[r²SCAN] LaNpO2Cl2 [P4mm]: total magnetic moment per atom = 0.00 μB/atom
[r2SCAN+U] Tl2CaFeF6 [I4/mmm]: total magnetic moment per atom = 0.40 μB/atom
[r²SCAN] Sr₂Rh₄GeBi₃ [P4̄m2]: total magnetic moment per atom = 0.05 μB/atom
[r²SCAN] Y₆Fe₂Al [Immm]: total magnetic moment per atom = 0.00 μB/atom
[r2SCAN+rVV10] US₂I₂ [C2/m]: total magnetic moment per atom = 0.00 μB/atom
[r²SCAN] UHO [F4̄3m]: total magnetic moment per atom = 1.00 μB/atom
[r²SCAN] FeCo₄Ni₈ [C2/m]: total magnetic moment per atom = 1.22 μB/atom
[r²SCAN] CrPa₈S₁₇ [C2/m]: total magnetic moment per atom = 0.46 μB/atom
[r²SCAN] CoGe₃ [I4₁/acd]: total magnetic moment per atom = 0.00 μB/atom
[r²SCAN] Ti3Pd2 [P4/mmm]: total magnetic moment per atom = 0.10 μB/atom
[r²SCAN] Pb₂AuNpO₈ [C2/m]: total magnetic moment per atom = 0.09 μB/atom
[r2SCAN+U+rVV10] CsMnAcBr₆ [P3̄1c]: total magnetic moment per atom = 0.56 μB/atom